Sb$_2$SeS$_2$ (space group Pnma)
functional: r²SCAN+rVV10, without spin-orbit coupling, averaged at 300 K, over all directions
average effective mass of holes: 0.91 m0

In$_2$KCsSb$_8$ (space group C2)
functional: strained cells' stresses (r²SCAN+rVV10)
P-wave modulus M as provided to AMSET: 31 GPa

ordered Hf$_{0.5}$Ti$_{0.5}$O$_2$ (101) surface (space group Pca2$_1$)
functional: r2SCAN meta-GGA
surface formation energy: 1.30 J/m^2

NaCa3Gd4Ti3Ta4NbO28 (space group P1)
functional: r2SCAN meta-GGA
calculated band gap: 3.42 eV

Cs$_3$SbTe$_4$ (100) surface (space group Pnma)
functional: r²SCAN+rVV10
surface formation energy: 0.27 J/m^2

delafossite CoCuO$_2$ (space group R$\bar{3}$m), temperature: 300, mass of: Co, mass: 27.0
functional: Boltzmann equation in r²SCAN, with Co's mass set to 27
off-diagonal share of the phonon thermal conductivity at 300 K from r2SCAN Boltzmann transport with one atomic species assigned a different mass: 0.11 %
relative weight of four-phonon processes in the scattering of heat-conducting phonons at 300 K after changing the mass of one atomic species (r2SCAN Boltzmann transport): 12.2 %
Λ$_{50}$ at 300 K (phonon BTE, r2SCAN, mass of one element changed): 112.2 nm
a-axis lattice thermal conductivity κ$_{lat}$ at 300 K with mass substitution on one element (r2SCAN, phonon BTE): 112.73 W/m·K
κ$_L$ along b at 300 K (r2SCAN, phonon BTE, modified mass for one element): 112.73 W/m·K
κ$_{ph}$ ∥ c (300 K, phonon BTE, DFT-r2SCAN, modified mass for one element): 92.02 W/m·K

YLiF$_4$ (space group I4$_1$/a)
functional: Boltzmann equation in the hybrid HSE06
fractional contribution of the wave-like channel to κ$_{ph}$ at T = 300 K (BTE, HSE06 force constants): 9.70 %
κ$_L$ anisotropy (max/min) at 300 K from the HSE06 phonon BTE: 1.29
lowest directional lattice thermal conductivity at 300 K from the Boltzmann transport equation with HSE06: 4.81 W/m·K
mode-averaged relative phonon linewidth ⟨Γ/ω⟩ (HSE06 + BTE, 300 K): 2.22 %
average lattice thermal conductivity at 300 K (HSE06): 5.3 W/m·K
expt.: thermal conductivity = 6 W/(m K) (scheelite, 300 K)

KLuMg6S8 (space group R-3m)
functional: HSE06 hybrid DFT
cell volume per atom: 23.4 Å^3/atom